crystal & case & theory & remark & Ru 3d5/2 BE (vs. EF, one-point calibration to experiment) [eV] & EB(Ru 3d5/2) − EB(substrate Ru 3d5/2) [eV] & Ru 3d5/2 BE shift from the substrate line (initial-state part only) [eV] & Ru 3d5/2 XPS shift due to final-state effects, measured from the substrate's own peak [eV] \\
\hline
Ru(0001), with a quarter layer of O in hcp hollows (2×2) & surface Ru atom (bonded to 9 Ru, and to Br of the adsorbate; 1.2 Å below the adsorbate-free surface's top heavy atom; one of 3 alike) beside intact adsorbed SiBr4, coverage 0.99 per nm² & r2SCAN ΔSCF on r2SCAN+rVV10 geometries & its lab check passed, but had no case like this; at best metastable, as a reacted form is lower & 279.59 & -0.40 & -0.36 & -0.04 \\